Simulation summary

| compound | symmetry | case | method | result |
|---|---|---|---|---|
| GeSiC | C2/m | Ga substituting for Si, 25% Ga | DFT (r2SCAN) | near-Fermi-level density of states (DOS, window half-width ≈ 0.4 eV) 0.064 states/eV per atom |
| CsCl-type CoAl | - | cobalt-site palladium (Pd$_{Co}$), 1 in 16 | DFT-PBE | total spin moment m$_s$ of the cell 0.429 Bohr magnetons; largest on-site spin moment 0.225 Bohr magnetons |